DFT results

compound, symmetry, system, functional, result
CrB-type BaPb, Cmcm, -, GGA-PBE, density of states within about 0.2 eV of the Fermi level 0.436 states/eV per atom
Nb, -, P = 3 GPa, GGA-PBEsol, density of states within about 0.2 eV of the Fermi level 1.467 states/eV per atom; mean Fermi velocity 5.787 10⁵ m/s
cubic TiH2, -, -, GGA-PBEsol, "density of states within about 0.2 eV of the Fermi level 0.561 states/eV per atom; mean Fermi velocity 1.952 10⁵ m/s; Drude plasma energy (mean over directions) 2.948 eV; resistivity times mean free path, ρλ (mean over directions) 10.69 10⁻¹⁶ Ω m²"
hcp Ag, -, under uniaxial strain of +1% in the [1-100] direction, GGA-PBE, density of states within about 0.2 eV of the Fermi level 0.288 states/eV per atom; mean Fermi velocity 12.96 10⁵ m/s
anti-CdI2-type Ta2C, -, P = 6 GPa, DFT-LDA, density of states within about 0.2 eV of the Fermi level 0.241 states/eV per atom
rock-salt ScN, Fm-3m, at 2 GPa, GGA-PBEsol, density of states within about 0.2 eV of the Fermi level 0.030 states/eV per atom
α-Hf, -, [0001]–[11-20] shear strain: +3%, GGA-PBE, density of states within about 0.2 eV of the Fermi level 0.807 states/eV per atom; mean Fermi velocity 3.864 10⁵ m/s; energy relative to the unstrained cell 3.684 meV/atom; shear stress 1.670 GPa
B2 W0.5Mo0.5, "Pm-3m, No. 221", -, GGA-PBE, "density of states within about 0.2 eV of the Fermi level 0.542 states/eV per atom; Drude plasma energy (mean over directions) 7.373 eV; resistivity times mean free path, ρλ (mean over directions) 7.280 10⁻¹⁶ Ω m²"